Calculated properties

α-cristobalite SiO2(101) with 4.9 Q³ silanols/nm², Sn atom (in C5H15N2O3Sn; bonded to O and 2 N, and to O of the surface) of the adsorbed product of the step O-SnMe(NMe2)2* + O3 → O-Sn(NMe2)2(OOOMe)* (earlier: SnMe(NMe2)3 binds at O-H and loses NMe2 as HNMe2), coverage = 0.61/nm2 / PBEsol ΔSCF on r²SCAN+rVV10 geometries (remark: not checked against measurements; the product may have lower forms) / core-level Sn 3d5/2 binding-energy shift (relative to Sn bonded to 3 N and C in gaseous SnMe(NMe2)3) 1.43 eV